| Crystal | Space group | Case | Functional | Remark | Result |
|---|---|---|---|---|---|
| In7P4As3 | No. 8 | - | PBEsol | - | formation energy -0.2 eV per atom |
| Pd2Co3 | No. 139 | - | SevenNet-0 (machine-learned potential) | - | incompressibility 165 GPa |
| RuTi | Pm-3m | on the lattice of RuAl | PET-OMat-S (machine-learned potential) | without LO-TO splitting | highest-frequency Γ mode without LO–TO splitting 258 1/cm |
| In2Co3Ni3C2 | No. 115 | - | PBEsol | - | crystallographic density Dx 9.151 g/cm3; average nearest-neighbour interatomic distance 2.056 angstrom; unit-cell edge length a 3.802 angstrom; unit cell dimension c 7.615 angstrom; mean distance d_avg of the 12 nearest atoms from the In site 2.690 angstrom |